As2GaAl2N5 (R3m, rhombohedral) was studied in PET-OMAD-S (machine-learned potential), where its energy of formation equals -0.27 eV per atom.
Fe9Ga2Ge (I4/mmm) was studied in DFT (PBE), where its energy of formation equals -0.09 eV per atom.
Within DFT-LDA, In2Al4Sb3As3 (Cm, monoclinic) (remark: doubtful: it includes the strain energy of another functional's geometry) is found to have an energy of formation of -0.23 eV per atom.
TmTb2CrNi2 (Pnma, orthorhombic) was studied in DFT (PBE), where its energy of formation equals -0.18 eV per atom.
La2TiNiO6 (P4/mmm) was studied in DFT (PBEsol), where its energy of formation equals -2.90 eV per atom.
Within DFT-LDA, a two-dimensional (2D) nanosheet of SnTe is found to have an energy of formation of -0.10 eV per atom.
ScCo3P2 (P6/mmm) was studied in r2SCAN meta-GGA (remark: doubtful: it includes the strain energy of another functional's geometry), where its energy of formation equals -0.71 eV per atom.
Within DFT (PBE), Fe8Pt4Sn4Si (I4/m, tetragonal) is found to have an energy of formation of -0.12 eV per atom.